Calculated properties

1. monoclinic CaYLi2Pb2 in #12: DFT (PBEsol) lattice constant a 8.289 Å, lattice constant b 4.791 Å, lattice constant c 7.344 Å, density 6.346 g/cm³, mean distance to the nearest neighbour 2.945 Å, mean distance from Y to its 14 nearest neighbours 3.304 Å
2. tetragonal tribarium silicate in #140, Mo-for-Si substitution, 1 of 4 replaced: r2SCAN meta-GGA substitution energy 5.45 eV
3. tetragonal Au4Ag3Al in #123, neutral Ag vacancy (site 1 of 2), simulation box of 32 atoms: r2SCAN meta-GGA density of states within about 0.4 eV of the Fermi level 0.274 states/eV per atom
4. CuClI in P-1, (100) surface, 12.0 Å film: HSEsol work function 6.67 eV
5. monoclinic BeZnS2 in #8, (11-20) facet, 3.6 Å thick film: DFT-LDA electron affinity 3.14 eV
6. Ti6InBi in Pm-3: r2SCAN+SOC density of states within about 0.4 eV of the Fermi level 1.416 states/eV per atom
7. hexagonal CoMoP2 in #194, (10-10) facet, 14.2 Å thick film: WC (remark: doubtful: it includes the strain energy of another functional's geometry) surface energy 2.27 J/m2
8. tetragonal Ta3Au in #123, (110) facet, 9.5 Å thick film: LDA+SOC (remark: doubtful) density of states within about 0.2 eV of the Fermi level 0.947 states/eV per atom
9. monoclinic InGa3P2As2 in #8, (010) facet, 8.0 Å thick film: r2SCAN meta-GGA electron affinity 3.94 eV
10. tetragonal Cu6NbWTe8 in #115, neutral Te-on-Cu antisite defect (site 2 of 3), 32 atoms per supercell, pure elements as reference: PET-OMAD-S (machine-learned potential) defect formation energy 1.85 eV
11. hexagonal MnWIr6 in #187: r2SCAN meta-GGA (remark: not the ground state) density 20.32 g/cm³, mean distance to the nearest neighbour 2.698 Å, lattice constant a 5.480 Å, lattice constant c 4.375 Å, mean distance from W to its 12 nearest neighbours 2.723 Å, mean distance from Mn to its 12 nearest neighbours 2.717 Å
12. tetragonal LaPd2GaGe in #129: HSE06 hybrid DFT density of states within about 0.2 eV of the Fermi level 0.524 states/eV per atom
13. tetragonal TaPt9Cu2 in #123, Nb-for-Ta substitution, 1 of 4 replaced: r2SCAN meta-GGA substitution energy 0.22 eV
14. YSI in Pmmn, sheet, 2 layers: HISS calculated smallest direct gap 4.153 eV, hole mass (harmonic mean over directions) 0.439 m_e
15. monoclinic Na2TiO3 in #15, (001) facet, 5.0 Å thick film: HSE12s electron affinity 1.00 eV
16. orthorhombic Pb2Sn2Se2STe in #25: PET-OMat-S (machine-learned potential) volume 29.5 Å³/atom
17. aluminum sulfide, atomically thin sheet: DFT-LDA ionization energy 7.05 eV
18. trigonal Hg2Zn2SeTe3 in #156: PET-OMAD-S (machine-learned potential) lowest optical phonon at the zone centre (negative if imaginary) 17.81 cm⁻¹
19. In8SeS7 in Pm, O substituting for S (site 4 of 7), 1 in 14: r2SCAN meta-GGA lattice constant a 4.752 Å, lattice constant b 3.950 Å, lattice constant c 21.22 Å, mean distance from the doped site to its 3 nearest neighbours 2.138 Å, change in volume per atom -1.294 %
20. trigonal arsenic in #164: LDA+SOC density of states within about 0.2 eV of the Fermi level 0.155 states/eV per atom, mean Fermi velocity 5.919 10⁵ m/s
21. orthorhombic aluminum vanadate in #63: WC (remark: doubtful) mean electron mass 2.25 m_e
22. hexagonal CaCo3B2 in #191: HLE17 density of states within about 0.4 eV of the Fermi level 0.417 states/eV per atom
23. monoclinic PbGeI4 in #12, atomically thin sheet, 1-layer-thick film: HISS+SOC calculated smallest direct gap 3.066 eV
24. Mg2LaAs2, (10-11)-oriented film, thickness t ≈ 10 Å (ordered-cell indices), P substitution at the outermost As sites: r2SCAN meta-GGA calculated band gap 0.00 eV
25. rhombohedral Pt3Sn4 in #166, neutral Pt vacancy (next to 1 Pt and 7 Sn), simulation box of 28 atoms: r2SCAN meta-GGA density of states within about 0.4 eV of the Fermi level 0.348 states/eV per atom
26. monoclinic K2HfZrO6 in #8: TASK (remark: doubtful) hole mass (harmonic mean over directions) 3.583 m_e
27. tetragonal NbMo3 in #123, Hf-for-Nb substitution, 1 of 8 replaced: HSE06 hybrid DFT substitution energy 0.49 eV
28. monoclinic CrPS3Te in #12: r2SCAN meta-GGA (remark: doubtful: it includes the strain energy of another functional's geometry) energy of formation -0.50 eV/atom
29. tetragonal Pt3Cu2Al3 in #99, neutral Cu-on-Al antisite defect (next to 6 Al, 4 Cu and 2 Pt), 32 atoms per supercell, pure elements as reference: r2SCAN+SOC (remark: doubtful: it includes the strain energy of another functional's geometry) defect formation energy 0.23 eV
30. AuCuF6 in R-3: DFT (PBEsol) lowest optical phonon at the zone centre (negative if imaginary) 78.79 cm⁻¹
31. rhombohedral ZrTa2WC4 in #160: DFT (PBEsol) (remark: without LO-TO splitting) top optical phonon 682 cm-1
32. orthorhombic Tl2O2ClBr in #25: rVV10 energy of formation -0.79 eV/atom